Calculated properties

- Si$_{3}$C (space group C2/m, #12), -0.75% isotropic strain within the (001) plane: GFN1-xTB (tight binding) volume 16.2 Å³ per atom
- CrCo5 (space group P-62m): DFT-PBEsol (remark: doubtful; without LO-TO splitting) highest optical phonon frequency at Γ 320 cm^-1
- tiemannite (HgSe), uniaxial [111] strain of -1.5%, laterally clamped: DFT-r2SCAN average distance from each atom to its closest neighbor 2.664 Å, minimum first-shell coordination distance d$_{min}$ of Hg 2.664 Å, maximum first-shell Hg–neighbour separation r$_{max}$ 2.665 Å
- PbSnSTe (space group C2/m): DFT (LDA) (remark: doubtful: the gap is so narrow that the bands may be crossed or inverted) calculated E$_{g}$^dir 0.054 eV